compound	case	theory	length of the newly formed Sc–I bond in the first product [Å]	first-product Mayer bond order for the newly created Sc–I bond	Hirshfeld charge of Sc in the first product [e]	H-N bond length in the second product (bond formed by the reaction) [Å]	Mayer bond order of the new H-N bond in the second product
gas-phase protolysis Sc(Me-amd)3 + HI → Sc(Me-amd)2I + HMe-amd	HMe-amd: N,N'-dimethylacetamidine, Me-amd: N,N'-dimethylacetamidinate	ωB97X-D3(BJ)	2.71	0.90	0.49	1.00	0.97